Computed values

| Crystal | Symmetry | Case | Method | Remark | Result |
|---|---|---|---|---|---|
| NaSrAs | No. 216 | (110) face, 7.6 Å thick layer | HSE06 | - | nearest-neighbor distance averaged over all atoms 3.050 angstrom; z$_{max}$ − z$_{min}$ of the slab's atomic positions 5.075 angstrom; shortest interatomic distance d$_{min}$ 3.035 angstrom |
| Bi$_{2}$OSF$_{2}$ | No. 26 | (110) face, 6.9 Å thick layer | PBEsol | - | nearest-neighbor distance averaged over all atoms 2.331 angstrom; z$_{max}$ − z$_{min}$ of the slab's atomic positions 5.612 angstrom; shortest interatomic distance d$_{min}$ 2.175 angstrom |
| MgMnZn$_{6}$ | No. 38 | (010) face, 8.3 Å thick layer | PBEsol | - | nearest-neighbor distance averaged over all atoms 2.516 angstrom; z$_{max}$ − z$_{min}$ of the slab's atomic positions 7.458 angstrom; shortest interatomic distance d$_{min}$ 2.453 angstrom |
| Ca$_{6}$Pt$_{5}$Au | No. 71 | (001) face, 14.7 Å thick layer | r2SCAN | - | nearest-neighbor distance averaged over all atoms 2.940 angstrom; z$_{max}$ − z$_{min}$ of the slab's atomic positions 12.59 angstrom; shortest interatomic distance d$_{min}$ 2.869 angstrom |
| HgTeSe$_{2}$ | No. 12 | two-dimensional structure, layer number N = 1 | HSE06+D3 | - | nearest-neighbor distance averaged over all atoms 2.548 angstrom; z$_{max}$ − z$_{min}$ of the atomic positions 2.936 angstrom; unit cell dimension a 3.965 angstrom; unit-cell parameter b 6.682 angstrom |
| URhIn | No. 189 | (10$\bar{1}$0) face, 12.3 Å thick layer | PBEsol | - | nearest-neighbor distance averaged over all atoms 2.735 angstrom; z$_{max}$ − z$_{min}$ of the slab's atomic positions 10.71 angstrom; shortest interatomic distance d$_{min}$ 2.662 angstrom |
| RbMnP | No. 129 | (100) face, 13.4 Å thick layer | r2SCAN | - | nearest-neighbor distance averaged over all atoms 2.642 angstrom; z$_{max}$ − z$_{min}$ of the slab's atomic positions 12.55 angstrom; shortest interatomic distance d$_{min}$ 2.195 angstrom |
| Au$_{12}$Ge | No. 204 | (001) face, 11.5 Å thick layer | r2SCAN | - | nearest-neighbor distance averaged over all atoms 2.731 angstrom; z$_{max}$ − z$_{min}$ of the slab's atomic positions 10.28 angstrom; shortest interatomic distance d$_{min}$ 2.505 angstrom |
| GaSiO$_{3}$ | No. 162 | (10$\bar{1}$1) face, 10.1 Å thick layer | HSE06 | - | nearest-neighbor distance averaged over all atoms 1.758 angstrom; z$_{max}$ − z$_{min}$ of the slab's atomic positions 9.052 angstrom; shortest interatomic distance d$_{min}$ 1.673 angstrom |
| Ca$_{3}$Hf$_{2}$TaN$_{6}$ | No. 12 | (100) face, 20.8 Å thick layer | r2SCAN | - | nearest-neighbor distance averaged over all atoms 2.223 angstrom; z$_{max}$ − z$_{min}$ of the slab's atomic positions 18.80 angstrom; shortest interatomic distance d$_{min}$ 2.067 angstrom |
| Cu2HfS3 | P21/m | (100) surface, 12.1 Å film | HSE06 | - | nearest-neighbor distance averaged over all atoms 2.301 angstrom; z$_{max}$ − z$_{min}$ of the slab's atomic positions 9.981 angstrom; shortest interatomic distance d$_{min}$ 2.226 angstrom |
| PtNi$_{2}$Cu$_{3}$ | No. 187 | (11$\bar{2}$0) face, 3.9 Å thick layer | r2SCAN | - | nearest-neighbor distance averaged over all atoms 2.403 angstrom; z$_{max}$ − z$_{min}$ of the slab's atomic positions 2.644 angstrom; shortest interatomic distance d$_{min}$ 2.216 angstrom |
| Au$_{3}$Sn$_{2}$Bi | No. 11 | (010) face, 8.4 Å thick layer | PBEsol | - | nearest-neighbor distance averaged over all atoms 2.788 angstrom; z$_{max}$ − z$_{min}$ of the slab's atomic positions 7.003 angstrom; shortest interatomic distance d$_{min}$ 2.707 angstrom |
| CrIr | P4/mmm | (110) surface, 9.3 Å film | PBEsol | doubtful | nearest-neighbor distance averaged over all atoms 2.565 angstrom; z$_{max}$ − z$_{min}$ of the slab's atomic positions 7.496 angstrom; shortest interatomic distance d$_{min}$ 2.538 angstrom |
| Sc2Au4ZnGa | R-3m | (11-20) surface, 11.5 Å film | r2SCAN | - | nearest-neighbor distance averaged over all atoms 2.723 angstrom; z$_{max}$ − z$_{min}$ of the slab's atomic positions 10.21 angstrom; shortest interatomic distance d$_{min}$ 2.615 angstrom |
| Pd$_{3}$Zn$_{2}$O$_{8}$ | No. 12 | (110) face, 10.0 Å thick layer | HSE06 | - | nearest-neighbor distance averaged over all atoms 1.940 angstrom; z$_{max}$ − z$_{min}$ of the slab's atomic positions 9.267 angstrom; shortest interatomic distance d$_{min}$ 1.861 angstrom |
| Mg$_{2}$YPd$_{4}$Al | No. 166 | (11$\bar{2}$0) face, 6.8 Å thick layer | r2SCAN | - | nearest-neighbor distance averaged over all atoms 2.651 angstrom; z$_{max}$ − z$_{min}$ of the slab's atomic positions 4.778 angstrom; shortest interatomic distance d$_{min}$ 2.563 angstrom |
| Sc$_{3}$Mo$_{4}$ | No. 139 | (100) face, 7.9 Å thick layer | r2SCAN | - | nearest-neighbor distance averaged over all atoms 2.668 angstrom; z$_{max}$ − z$_{min}$ of the slab's atomic positions 6.709 angstrom; shortest interatomic distance d$_{min}$ 2.444 angstrom |
| Sr$_{3}$Au$_{2}$In$_{7}$ | No. 12 | (100) face, 10.0 Å thick layer | r2SCAN | - | nearest-neighbor distance averaged over all atoms 2.972 angstrom; z$_{max}$ − z$_{min}$ of the slab's atomic positions 8.424 angstrom; shortest interatomic distance d$_{min}$ 2.690 angstrom |
| Sr$_{2}$PbSnO$_{6}$ | No. 14 | (010) face, 8.8 Å thick layer | HSE06 | - | nearest-neighbor distance averaged over all atoms 2.112 angstrom; z$_{max}$ − z$_{min}$ of the slab's atomic positions 7.963 angstrom; shortest interatomic distance d$_{min}$ 1.942 angstrom |
| AgBSe$_{2}$ | No. 2 | two-dimensional structure, 2L | HSE06+D3 | - | nearest-neighbor distance averaged over all atoms 2.077 angstrom; z$_{max}$ − z$_{min}$ of the atomic positions 9.298 angstrom; average layer-to-layer distance 6.091 angstrom |
| Ta$_{3}$V$_{3}$Rh$_{2}$ | No. 155 | (10$\bar{1}$0) face, 10.0 Å thick layer | r2SCAN | - | nearest-neighbor distance averaged over all atoms 2.533 angstrom; z$_{max}$ − z$_{min}$ of the slab's atomic positions 8.760 angstrom; shortest interatomic distance d$_{min}$ 2.461 angstrom |
| LaPdSi | No. 194 | (11$\bar{2}$0) face, 6.3 Å thick layer | r2SCAN | - | nearest-neighbor distance averaged over all atoms 2.641 angstrom; z$_{max}$ − z$_{min}$ of the slab's atomic positions 4.245 angstrom; shortest interatomic distance d$_{min}$ 2.378 angstrom |
| Ag$_{8}$Sb | No. 139 | (100) face, 4.3 Å thick layer | r2SCAN | - | nearest-neighbor distance averaged over all atoms 2.794 angstrom; z$_{max}$ − z$_{min}$ of the slab's atomic positions 2.770 angstrom; shortest interatomic distance d$_{min}$ 2.753 angstrom |
| Zr$_{8}$Cu | No. 139 | (100) face, 18.9 Å thick layer | r2SCAN | - | nearest-neighbor distance averaged over all atoms 3.008 angstrom; z$_{max}$ − z$_{min}$ of the slab's atomic positions 17.18 angstrom; shortest interatomic distance d$_{min}$ 2.651 angstrom |
| VCo$_{4}$Ga$_{3}$ | - | thin film exposing the (100) face, ~8 Å thick ({110} of the parent cubic lattice), outermost Co replaced by Ru | PBEsol | - | nearest-neighbor distance averaged over all atoms 2.421 angstrom; z$_{max}$ − z$_{min}$ of the atomic positions 7.011 angstrom; first-neighbor distance from a substitutional site to the film's host atoms 2.377 angstrom |
| Ba$_{2}$ZnNAs | No. 11 | (010) face, 8.3 Å thick layer | HSE06 | - | nearest-neighbor distance averaged over all atoms 2.243 angstrom; z$_{max}$ − z$_{min}$ of the slab's atomic positions 6.326 angstrom; shortest interatomic distance d$_{min}$ 1.818 angstrom |
| Ruddlesden-Popper Ba$_{2}$ZrO$_{4}$ | No. 139 | (100) face, 10.4 Å thick layer | HSE06 | - | nearest-neighbor distance averaged over all atoms 2.229 angstrom; z$_{max}$ − z$_{min}$ of the slab's atomic positions 8.436 angstrom; shortest interatomic distance d$_{min}$ 1.983 angstrom |
| Ta$_{6}$VFe | No. 139 | (100) face, 11.2 Å thick layer | r2SCAN | - | nearest-neighbor distance averaged over all atoms 2.650 angstrom; z$_{max}$ − z$_{min}$ of the slab's atomic positions 8.878 angstrom; shortest interatomic distance d$_{min}$ 2.479 angstrom |
| Ta$_{3}$WMn$_{2}$ | No. 123 | (101) face, 11.7 Å thick layer | r2SCAN | - | nearest-neighbor distance averaged over all atoms 2.649 angstrom; z$_{max}$ − z$_{min}$ of the slab's atomic positions 11.22 angstrom; shortest interatomic distance d$_{min}$ 2.574 angstrom |
| TlZnCl$_{3}$ | No. 12 | (001) face, 14.6 Å thick layer | HSE06 | - | nearest-neighbor distance averaged over all atoms 2.439 angstrom; shortest interatomic distance d$_{min}$ 2.217 angstrom |
| Ti$_{3}$Ni$_{2}$ | No. 123 | (110) face, 6.3 Å thick layer | r2SCAN | - | nearest-neighbor distance averaged over all atoms 2.498 angstrom; z$_{max}$ − z$_{min}$ of the slab's atomic positions 4.440 angstrom; shortest interatomic distance d$_{min}$ 2.383 angstrom |